Computed values

Within r2SCAN, the Sr$_2$CdTeO$_6$(010) surface in #12 (5.7 Å thin film) is found to have a CBM depth below vacuum of 4.29 eV.
A freestanding sheet of PtSSe in #164 (layer count 1) was studied in HSE06+D3(BJ) (remark: doubtful: this k-mesh is coarse for a metal), where its CBM depth below vacuum equals 4.67 eV.
Within HSE06, the wolframite-type InNbO$_4$(010) surface (17.4 Å thin film) is found to have a CBM depth below vacuum of 3.12 eV.
Te$_\text{Se}^{0}$ (next to 3 Sb) in a sheet of BiSbTe$_2$Se (20 atoms per supercell) was studied in PBEsol (remark: doubtful), where its CBM depth below vacuum equals 4.45 eV.